Calculated properties

Mg3ZnPt6Si2 (R3m) / DFT-HSE06 (remark: doubtful: it includes the strain energy of another functional's geometry) / formation energy referenced to the R-3m phases of Mg2Pt3Si and Zn2Pt3Si -6.405 meV per atom
MgZn3Pt6Si2 (R3m) / rev-vdW-DF2 (remark: doubtful: it includes the strain energy of another functional's geometry) / formation energy referenced to the R-3m phases of Mg2Pt3Si and Zn2Pt3Si -5.580 meV per atom